Simulation summary

With DFT-r2SCAN, we obtain for orthorhombic GaPt₂Sr₂ in Immm a real part ε1 of the complex permittivity for 633 nm light of -2.9 and an Im(ε) at 633 nm of 9.0.
Calculations on tetragonal BiIn₂Mg₂ in P4/mbm with r²SCAN+rVV10 yield an average QTAIM charge of Mg of 1.44 e, an average QTAIM charge of In of -1.19 e and an average QTAIM charge of Bi of -0.49 e.